Computed values

When the perovskite compound SrHfO3 (film orientation: (110), biaxial strain: 0%, SG: P-1, axes: pseudocubic, a ≤ b) is calculated with DFT-LDA (remark: the same calculation in r2SCAN+rVV10 missed its lab check; r2SCAN+rVV10 missed a lab check of how strain shifts anatase's soft mode), the soft TO mode frequency for E ∥ b is 141 1/cm, the polar soft-mode frequency ω_SM along c is 141 1/cm, the soft-mode share of the b-axis lattice permittivity is 0.12 and the Δε_soft/ε_ion along c is 0.13.